Formula  System  Method  Remark  Result
Ti-doped tetragonal HfO2 (P42/nmc) with 6.25% of the cation sites substituted  zero pressure, one Hf30Ti2O64 SQS  hybrid DFT (HSE06)  not checked against measurements; the tetragonal cell is distorted, and is tetragonal only on average; the cell is held, and may deform if free  mean optical permittivity 4.49
gaseous C6H5Br  name: bromobenzene  B2GP-PLYP-D3(BJ)//ωB97X-D3(BJ)  not checked against measurements  adiabatic electron affinity 0.03 eV; anion vertical detachment energy 2.23 eV
a-HfO2 with an OH site density of 6.7 sites/nm²  inhibitor layer of methanesulfonic acid (bound by MeSO3H + OH* → CH3SO3* + H2O), supercell area of 1.19 nm²  HSE06-D3(BJ)//r2SCAN+rVV10  r2SCAN+rVV10 missed its lab check on layers' densities and losses; one patch of a glass that a learned potential made  saturation coverage (until sites run out or further molecules gain over 1.2 eV less than the first) 4.2 molecules per nm²
SiH3Cl/Mo(321)  -  r2SCAN+rVV10//rev-vdW-DF2  the same calculation in rev-vdW-DF2 missed its lab check; some starts fell apart, so it may be short-lived  adsorption energy (negative if bound) -2.59 eV; formation energy (against SiH4(g), HCl(g) and H2(g)) -3.38 eV
gas-phase dissociative ionization e⁻ + ZrCl4(NHMe2) → ZrCl3(NHMe2) + Cl⁺ + 2 e⁻  -  ωB97M-V//ωB97X-D3(BJ)  not checked against measurements  thermochemical threshold energy at 0 K 17.67 eV
an extra Rb atom in amorphous SiO2  Fermi level at mid-gap  HSE06 on r2SCAN geometries  not checked against measurements; a learned potential made the glass  most stable charge state 1 e
the gas-phase reaction Si(nPr)(OMe)3 + H2O → Si(OH)(OMe)3 + C3H8  -  transition-state theory on PBE0-D3(BJ)  not checked against measurements; the barrier from the reactants' complex may be much higher  log10 of the rate per molecule in s⁻¹ under 100 Pa of the co-reactant (200 °C) -16.6; log10 of the rate per molecule in s⁻¹ under 100 Pa of the co-reactant (300 °C) -13.5; log10 of the rate per molecule in s⁻¹ under 100 Pa of the co-reactant (400 °C) -11.3
Rh(acac)(cod) adsorbed on Rh(111) precovered with 2.5 CH3 per nm²  1.57 nm² cell, acac: acetylacetonate, cod: 1,5-cyclooctadiene  optB88-vdW//rev-vdW-DF2  the same calculation in rev-vdW-DF2 missed its lab check on clean surfaces; the layer rearranges into a higher form than its reference, and a lower one may exist; the search may have missed a lower arrangement of the layer  adsorption energy (negative if bound) -3.12 eV; change in adsorption energy from the clean surface (positive if weaker) -0.38 eV
wurtzite AlN alloyed with Lu at 16.7% of the cation sites  (0001) film, +1% biaxial strain, one Al40Lu8N48 SQS, single-domain  r2SCAN+rVV10  not checked against measurements  elastic constant C11 322 GPa; elastic constant C12 132 GPa; elastic constant C13 119 GPa; elastic constant C33 269 GPa; elastic constant C44 109 GPa
the aqueous cleavage of the Ge-H bond of GeH(GeH3)2-H (a cluster model of germanium) by HF  no further explicit waters, etchant at 1 mol/L, direct path with no adduct  r2SCAN-D4/SMD//B3LYP-D4  this method missed its lab check  Gibbs energy of the reactant complex relative to the separated reactants (25 °C) 21.1 kJ/mol; Gibbs energy of the transition state relative to the separated reactants (Ge-F forms, Ge-H breaks and H transfer, 25 °C) 162.4 kJ/mol; Gibbs energy of the product complex relative to the separated reactants (25 °C) -18.3 kJ/mol
GaEt3 adsorbed on Ir(111), with a quarter layer of O in fcc hollows (2×2)  molecular adsorption, coverage 0.98 nm⁻²  r2SCAN+rVV10  at best metastable, as a reacted form is lower in r2SCAN+rVV10  shortest bond from adsorbate Ga to surface O 2.05 Å; shortest bond from adsorbate H to surface Ir 2.00 Å; largest change in C-H bond length on adsorption 0.047 Å; largest change in Ga-C bond length on adsorption 0.028 Å; largest change in C-C bond length on adsorption -0.014 Å
amorphous InGaZnO4 cooled from the melt at 3 K/ps  Ga atom (bonded to 4 O; 3.54 Å from the defect) at interstitial H (charge -1; as a hydroxyl; nearest metals Ga at 2.4 Å, Ga at 2.5 Å, Zn at 2.5 Å, Ga at 2.6 Å and In at 2.7 Å)  DFT (r2SCAN)  such values missed their lab check; a learned potential made the glass; metals trap two of the electrons, and in HSE06 such forms are almost never as stable as charge +1; includes a lasting rearrangement of the glass; the sign means little, as η is near 1  quadrupole coupling C_Q of ⁷¹Ga 10.2 MHz; field-gradient asymmetry η 0.95